Hf2Ti2Ge3 (space group C2/m) | MACE-MPA-0 (machine-learned potential) | enthalpy of formation: -0.47 eV atom⁻¹
Hf2Ru (space group I4/mmm) | PET-OMAD-S (machine-learned potential) | enthalpy of formation: -0.45 eV atom⁻¹
K2CdSnCl6 (space group R3) | r2SCAN+D3(BJ) (remark: doubtful: it includes the strain energy of another functional's geometry) | enthalpy of formation: -1.70 eV atom⁻¹
Rb2Li2ZrS4 (space group C222) | LDA (remark: doubtful: it includes the strain energy of another functional's geometry) | enthalpy of formation: -1.48 eV atom⁻¹
TlNaZn3O4 (space group Cm) | LAK (remark: doubtful: it includes the strain energy of another functional's geometry) | enthalpy of formation: -1.53 eV atom⁻¹
InBiS2 (space group P2/c) | GGA-PBEsol | enthalpy of formation: -0.41 eV atom⁻¹
PdAu2In2 (space group P-3m1) | SCAN+rVV10 (remark: doubtful: it includes the strain energy of another functional's geometry) | enthalpy of formation: -0.32 eV atom⁻¹
Sn2SiGe2 (space group R3m) | r²SCAN | enthalpy of formation: 0.12 eV atom⁻¹
GeSnSSe (space group Pmm2) | r2SCAN+rVV10 | enthalpy of formation: -0.34 eV atom⁻¹
KUCuTe3 (space group Cmcm) | LDA | enthalpy of formation: -0.58 eV atom⁻¹
Co4Pt5Cd (space group P4/mmm) | GGA-PBEsol | enthalpy of formation: -0.09 eV atom⁻¹
Ag3TlZrS4 (space group P-43m) | PET-OMAD-S (machine-learned potential) | enthalpy of formation: -0.58 eV atom⁻¹
ZnCu4In (space group F-43m) | GGA-PBEsol | enthalpy of formation: 0.00 eV atom⁻¹
HfSnS4 (space group C2/m) | MACE-MPA-0 (machine-learned potential) (remark: doubtful: it includes the strain energy of another functional's geometry) | enthalpy of formation: -0.93 eV atom⁻¹
C2N2Te4 (space group P2_1/c) | optB88-vdW (remark: doubtful: it includes the strain energy of another functional's geometry) | enthalpy of formation: 0.49 eV atom⁻¹
C15 ZrZn2 (space group Fd-3m) | mBEEF | enthalpy of formation: -0.33 eV atom⁻¹ [lab value: formation enthalpy -148 kJ/mol (298 K)]
CdHg3S4 (space group P-43m) | r²SCAN | enthalpy of formation: -0.37 eV atom⁻¹
Ta2W5 (space group R-3m) | r2SCAN+D3(BJ)-ATM+SOC | enthalpy of formation: -0.10 eV atom⁻¹
SrAl2S4 (space group I422) | vdW-DF2 | enthalpy of formation: -1.75 eV atom⁻¹
AgBiTe (space group C2/c) | BEEF-vdW (remark: doubtful: it includes the strain energy of another functional's geometry) | enthalpy of formation: -0.01 eV atom⁻¹
KCu2AsO4 (space group I222) | GGA-PBEsol | enthalpy of formation: -1.08 eV atom⁻¹
SnGe2Si2 (space group Imm2) | LAK (remark: doubtful: it includes the strain energy of another functional's geometry) | enthalpy of formation: 0.12 eV atom⁻¹
MgReS4 (space group Cmmm) | GGA-PBEsol | enthalpy of formation: -0.38 eV atom⁻¹
Mn7InN2 (space group P4/mmm) | MACE-MPA-0 (machine-learned potential) | enthalpy of formation: -0.21 eV atom⁻¹